an N dangling bond (backed by two Ga and one Al) near the interface of Si3N4 on the polar faces of Al0.25Ga0.75N, 0.8 Å into the Al0.25Ga0.75N from interface 2, the N face, (000-1), of Al0.25Ga0.75N against Si3N4, total charge 0, reaction: N• + H2 → N-H + H by HISS (remark: one path at one site in one model; not checked against measurements) => reaction energy at infinite separation of reactants and products -0.37 eV
germanium dangling bond with two Ge neighbors and one O neighbor, near the interface between Ge(001) and Al2O3, 0.3 Å into the Ge from interface 2, the lower (001) face of Ge against Al2O3, total charge 0, reaction: Ge• + H2 → Ge-H + H by HISS (remark: one path at one site in one model; an end point may not be fully relaxed; not checked against measurements) => reaction energy at infinite separation of reactants and products 1.49 eV
Si(110)/SiO2/HfO2 system, Si dangling bond (backed by three Si, a centre of the Pb family) near the interface, 0.9 Å into the Si from interface 1, the upper (110) face of Si against SiO2, total charge 0, reaction: Si• + H2 → Si-H + H by r2SCAN meta-GGA (remark: one path at one site in one model; the same calculation in HSE06 missed its lab check) => reaction energy at infinite separation of reactants and products 1.66 eV
SiO2 on Si(001), model 2, Si dangling bond (backed by three Si, a model of the Pb1 centre) near the interface, 1.1 Å into the Si from interface 2, total charge 0, reaction: Si• + HF → Si-F + H by RPBE (remark: one path at one site in one model; an end point may not be fully relaxed; not checked against measurements) => reaction energy at infinite separation of reactants and products 0.82 eV
SiO2 on fully strained Si0.75Ge0.25(001) (a∥ = a_Si), Si dangling bond (backed by two Si and one Ge, a centre of the Pb family) near the interface, 0.9 Å into the Si0.75Ge0.25 from interface 1, total charge 0, reaction: Si• + H2 → Si-H + H by r²SCAN+rVV10 (remark: one path at one site in one model; the same calculation in HSE06 missed its lab check) => reaction energy at infinite separation of reactants and products 1.20 eV
a C dangling bond (backed by three Si, a C adatom over a second-layer C) near the interface of SiO2 on the polar faces of 4H-SiC, 0.5 Å into the amorphous SiO2 from interface 1, the Si face, (0001), of 4H-SiC against SiO2, total charge 0, reaction: C• + H2 → C-H + H by LC-ωPBE (remark: one path at one site in one model; the same calculation in HSE06 missed its lab check) => reaction energy at infinite separation of reactants and products -0.19 eV
dangling bond of N3≡Si• type near the Si3N4 interface with both polar faces of GaN, 1.0 Å into the amorphous Si3N4 from interface 2, the N face, (000-1), of GaN against Si3N4, total charge 0, reaction: Si• + HF → Si-F + H by r²SCAN+rVV10 (remark: one path at one site in one model; not checked against measurements) => reaction energy at infinite separation of reactants and products -0.87 eV
Si(001) surface covered with Si4O5N2, Si dangling bond (backed by three Si, a centre of the Pb family) near the interface, 0.9 Å into the Si from interface 1, total charge 0, reaction: Si• + HF → Si-F + H by HISS (remark: one path at one site in one model; an end point may not be fully relaxed; not checked against measurements) => reaction energy at infinite separation of reactants and products 0.74 eV